bare Pd(111) slab, surface Pd atom (bonded to H and 9 Pd, and to Si of the adsorbate; 0.1 Å above the adsorbate-free surface's top heavy atom) beside reacted SiH2Cl2 (split into Cl2Si (on Pd) and 2 × H (on Pd)), surface coverage 0.95 nm⁻²; r2SCAN+rVV10 (remark: other products may be lower); Pd–H bond length 1.84 Å; shortest Pd–Pd bond 2.75 Å; maximum bond distance r_max(Pd–Pd) 2.85 Å; d(Pd–Si_ads) 2.26 Å